Calculated properties

1. Si(110) surface with all other sites capped by H, band of the bend of SiH bonded to three Si (8 modes per cell) at the reacting site after the step SiHCl3(g) → SiCl3* + H* (at two bonded surface atoms (bare Si and bare Si)), in-plane cell area of 1.3 nm²: rev-vdW-DF2 (remark: not checked against measurements; the product may have lower forms) IR intensity per cell from the dynamic dipole normal to the surface 4.3 km/mol